Formula; System; Method; Remark; Result
adsorbed OH layer on Si-terminated h-MoSi2(10-11); 1.07 nm² surface supercell; rev-vdW-DF2; not checked against measurements; "mean formation energy per adsorbate (0.9 per nm², against H2O(g) and H2(g)) -1.15 eV; mean formation energy per adsorbate (9.4 per nm², against H2O(g) and H2(g)) -1.06 eV"
N,N'-dimethylacetamidinate adlayer on the (111) surface of rhodium; 1.57 nm² cell, Me-amd: N,N'-dimethylacetamidinate; optB88-vdW//rev-vdW-DF2; not checked against measurements; "mean formation energy per adsorbate (0.6 per nm², against CH4(g), NH3(g) and H2(g)) 2.78 eV; mean formation energy per adsorbate (1.3 per nm², against CH4(g), NH3(g) and H2(g)) 2.82 eV; mean formation energy per adsorbate (1.9 per nm², against CH4(g), NH3(g) and H2(g)) 2.83 eV; mean formation energy per adsorbate (2.5 per nm², against CH4(g), NH3(g) and H2(g)) 2.85 eV; mean formation energy per adsorbate (3.2 per nm², against CH4(g), NH3(g) and H2(g)) 2.98 eV; mean formation energy per adsorbate (3.8 per nm², against CH4(g), NH3(g) and H2(g)) 3.24 eV"
F adatoms on the Al-terminated (110) surface of γ-TiAl; 1.37 nm² surface supercell; rev-vdW-DF2; not checked against measurements; "mean formation energy per adsorbate (0.7 per nm², against F2(g)) -4.18 eV; mean formation energy per adsorbate (11.0 per nm², against F2(g)) -4.42 eV"
CH3O adlayer on the Mo(110) surface; 1.12 nm² surface supercell; RPBE//rev-vdW-DF2; -; "mean formation energy per adsorbate (11.6 per nm², against CH4(g), H2O(g) and H2(g)) 1.43 eV; mean formation energy per adsorbate (12.5 per nm², against CH4(g), H2O(g) and H2(g)) 1.62 eV"
overlayer of SiF on Si-terminated C54-phase TiSi2(111); 1.36 nm² surface supercell; optB88-vdW//rev-vdW-DF2; "not checked against measurements; the surface itself rearranges; at best metastable in rev-vdW-DF2; lies above a mixture of thinner and denser layers in rev-vdW-DF2; may be far too high, as forms that rebuild the surface were set aside"; mean formation energy per adsorbate (4.4 per nm², against HF(g), SiH4(g) and H2(g)) -1.35 eV
SiCl adlayer on the Cu(111) surface; 0.9 nm² surface supercell; optB88-vdW//rev-vdW-DF2; -; "mean formation energy per adsorbate (1.1 per nm², against SiH4(g), HCl(g) and H2(g)) -0.98 eV; mean formation energy per adsorbate (3.3 per nm², against SiH4(g), HCl(g) and H2(g)) -1.24 eV; mean formation energy per adsorbate (4.4 per nm², against SiH4(g), HCl(g) and H2(g)) -1.27 eV; mean formation energy per adsorbate (5.5 per nm², against SiH4(g), HCl(g) and H2(g)) -1.28 eV; mean formation energy per adsorbate (6.7 per nm², against SiH4(g), HCl(g) and H2(g)) -1.25 eV; mean formation energy per adsorbate (10.0 per nm², against SiH4(g), HCl(g) and H2(g)) -1.04 eV"
C adatom layer on CoSi(100) terminated by both Co and Si atoms; 1.17 nm² surface supercell; rev-vdW-DF2; "not checked against measurements; the surface itself rearranges"; "mean formation energy per adsorbate (0.9 per nm², against CH4(g) and H2(g)) 2.56 eV; mean formation energy per adsorbate (3.4 per nm², against CH4(g) and H2(g)) 2.55 eV; mean formation energy per adsorbate (5.1 per nm², against CH4(g) and H2(g)) 2.55 eV; mean formation energy per adsorbate (6.8 per nm², against CH4(g) and H2(g)) 2.55 eV; mean formation energy per adsorbate (8.5 per nm², against CH4(g) and H2(g)) 2.60 eV"
Al3Sc(111) slab with Al/Sc termination and an Al(CH3) adsorbate layer; 1.16 nm² surface supercell; rev-vdW-DF2; "not checked against measurements; at best metastable in rev-vdW-DF2; a forced packing, past saturation"; mean formation energy per adsorbate (11.2 per nm², against Al(s), CH4(g) and H2(g)) 0.66 eV
an adlayer of Al(CH3) on Ni(111); 0.85 nm² cell; rev-vdW-DF2; not checked against measurements; "mean formation energy per adsorbate (9.4 per nm², against Al(s), CH4(g) and H2(g)) -0.76 eV; mean formation energy per adsorbate (10.6 per nm², against Al(s), CH4(g) and H2(g)) -0.58 eV"
atomic Ta adlayer on Si-terminated TaSi2(10-12); 1.53 nm² surface supercell; optB88-vdW//rev-vdW-DF2; "not checked against measurements; lies above a mixture of thinner and denser layers in rev-vdW-DF2"; mean formation energy per adsorbate (2.0 per nm², against Ta(s)) 0.79 eV
N/Ru(10-15) adlayer system with atomic N; 1.35 nm² surface supercell; r2SCAN+rVV10//rev-vdW-DF2; -; "mean formation energy per adsorbate (0.7 per nm², against N2(g)) -1.29 eV; mean formation energy per adsorbate (3.0 per nm², against N2(g)) -1.09 eV; mean formation energy per adsorbate (5.9 per nm², against N2(g)) -0.91 eV; mean formation energy per adsorbate (8.9 per nm², against N2(g)) -0.63 eV; mean formation energy per adsorbate (11.8 per nm², against N2(g)) -0.37 eV"
adsorbed layer of atomic phosphorus on NiSi(010) (Ni/Si-terminated, cell axes b < a < c); 1.16 nm² surface supercell; r2SCAN+rVV10//rev-vdW-DF2; not checked against measurements; mean formation energy per adsorbate (14.7 per nm², against PH3(g) and H2(g)) -0.59 eV
C adatom layer on RhAl(110) terminated by both Al and Rh atoms; 1.01 nm² surface supercell; optB88-vdW//rev-vdW-DF2; not checked against measurements; "mean formation energy per adsorbate (1.0 per nm², against CH4(g) and H2(g)) 2.81 eV; mean formation energy per adsorbate (4.0 per nm², against CH4(g) and H2(g)) 2.99 eV; mean formation energy per adsorbate (5.9 per nm², against CH4(g) and H2(g)) 3.22 eV"
N adatom layer on CoSi2(110) terminated by both Co and Si atoms; 1.21 nm² surface supercell; rev-vdW-DF2; "not checked against measurements; the surface itself rearranges; may be far too high, as forms that rebuild the surface were set aside"; "mean formation energy per adsorbate (14.0 per nm², against N2(g)) -0.51 eV; mean formation energy per adsorbate (14.8 per nm², against N2(g)) -0.50 eV"
H adatom layer on NiAl(110) terminated by both Al and Ni atoms; 0.94 nm² surface supercell; rev-vdW-DF2; "not checked against measurements; the surface itself rearranges"; "mean formation energy per adsorbate (21.3 per nm², against H2(g)) 0.01 eV; mean formation energy per adsorbate (23.4 per nm², against H2(g)) 0.06 eV"
atomic I adlayer on Al-terminated Al3Ti(110); 1.4 nm² surface supercell; RPBE//rev-vdW-DF2; not checked against measurements; "mean formation energy per adsorbate (5.7 per nm², against I2(g)) -1.07 eV; mean formation energy per adsorbate (6.4 per nm², against I2(g)) -0.98 eV"
an adlayer of NH on Al-terminated θ-CuAl2(001); 1.46 nm² cell; rev-vdW-DF2; "not checked against measurements; the surface itself rearranges; at best metastable in rev-vdW-DF2; lies above a mixture of thinner and denser layers in rev-vdW-DF2"; mean formation energy per adsorbate (12.3 per nm², against NH3(g) and H2(g)) -0.95 eV
I/PtSi(011), Si-terminated, axes b < a < c; 1.58 nm² surface supercell; optB88-vdW//rev-vdW-DF2; not checked against measurements; "mean formation energy per adsorbate (7.6 per nm², against I2(g)) -1.21 eV; mean formation energy per adsorbate (10.1 per nm², against I2(g)) -0.76 eV"
adsorbate layer of CH3C on NbSi2(10-12) with Si termination; 1.53 nm² surface supercell; RPBE//rev-vdW-DF2; "not checked against measurements; the surface itself rearranges"; "mean formation energy per adsorbate (6.5 per nm², against CH4(g) and H2(g)) 2.65 eV; mean formation energy per adsorbate (7.8 per nm², against CH4(g) and H2(g)) 2.77 eV; mean formation energy per adsorbate (9.8 per nm², against CH4(g) and H2(g)) 3.09 eV; mean formation energy per adsorbate (10.4 per nm², against CH4(g) and H2(g)) 3.28 eV"
atomic O adlayer on Si-terminated NiSi2(111); 1.15 nm² surface supercell; r2SCAN+rVV10//rev-vdW-DF2; "not checked against measurements; the surface itself rearranges; lies above a mixture of thinner and denser layers in rev-vdW-DF2"; "mean formation energy per adsorbate (5.2 per nm², against O2(g)) -2.70 eV; mean formation energy per adsorbate (7.8 per nm², against O2(g)) -2.89 eV"
IrAl(110) slab with Al/Ir termination and a NH2 adsorbate layer; 1.02 nm² surface supercell; rev-vdW-DF2; "not checked against measurements; the surface itself rearranges"; "mean formation energy per adsorbate (11.7 per nm², against NH3(g) and H2(g)) -0.10 eV; mean formation energy per adsorbate (13.7 per nm², against NH3(g) and H2(g)) 0.05 eV; mean formation energy per adsorbate (15.6 per nm², against NH3(g) and H2(g)) 0.17 eV"
atomic O adlayer on Si-terminated Mo3Si(110); 1.35 nm² surface supercell; RPBE//rev-vdW-DF2; not checked against measurements; mean formation energy per adsorbate (0.7 per nm², against O2(g)) -2.62 eV
N/IrSi(011), Si-terminated, axes b < a < c; 1.57 nm² surface supercell; optB88-vdW//rev-vdW-DF2; "not checked against measurements; the surface itself rearranges; the thin slab's top layer has slid"; mean formation energy per adsorbate (10.8 per nm², against N2(g)) 0.62 eV
an adlayer of CN on Al-terminated RuAl(100); 1.07 nm² cell; RPBE//rev-vdW-DF2; "not checked against measurements; the surface itself rearranges"; mean formation energy per adsorbate (9.3 per nm², against CH4(g), NH3(g) and H2(g)) 2.90 eV